Calculated properties

CdHgZnS3 (Imm2)
functional: LDA
conduction-band effective mass: 0.07 m_0

MgAg$_2$HfTe$_4$ (#121)
functional: PBEsol
conduction-band effective mass: 0.69 m_0

ScAlWO6 (P-31c)
functional: r2SCAN+D3(BJ)-ATM
conduction-band effective mass: 2.36 m_0

AlGaS3 (Cc)
functional: WC
conduction-band effective mass: 0.28 m_0